KLiNb2O6 in R3 by PBE (remark: doubtful) => reciprocal of the direction-averaged inverse hole effective mass 2.280 m₀
ZrTiGe2 in Pmma, -2% biaxial strain in the (001) plane by PBEsol => volume 17 Å³ per atom